formula & case & theory & remark & result \\
\hline
TiSi2 growth by thermal ALD from successive pulses of TiBr4, SiCl4 and H2 on a C54-TiSi2(111) substrate with Si termination & doses: 10 Pa for 2 s then 100 Pa for 10 s then 100 Pa for 10 s, with 5 s purges & a mean-field microkinetic model on rev-vdW-DF2 (worse than guessing on published processes) & this model missed its lab check; saturation is unsure, as dense layers rebuild the surface; no growth of TiSi2; that may be false, as this functional puts deposition too far uphill; not yet steady & net Si GPC at 200 °C 0.0097 atoms/nm²; net Ti GPC at 200 °C -0.0059 atoms/nm² \\
isolated neutral F–Y diatomic system & lowest electronic state found, positive if the Y end is positive & scalar-relativistic r²SCAN & - & electric dipole moment at an internuclear distance of 1.6 Å -0.17 D \\
bcc Mo(110) / 7.1 N atoms per nm² / bcc W(110) junction & listed from the bottom up, strained by up to 0.3%, close-packed rows parallel & r2SCAN & an idealized interface & ⟨q_Bader⟩ of interlayer N -1.52 e; shortest N–Mo interatomic distance 2.04 Å; shortest N–W interatomic distance 3.58 Å \\
gaseous TaF4(NHMe)⁻ & doublet, anion of: tetrafluoro(methylamido)tantalum & ωB97X-D3(BJ) & - & max. bond angle F-Ta-N 112 degrees \\